- PtCu₈ (I4/mmm, no. 139), neutral Vac(Cu) center (next to 11 Cu and 1 Pt), 27-site supercell, μ_Cu at the Cu-rich limit: DFT (PBEsol) formation energy 1.36 eV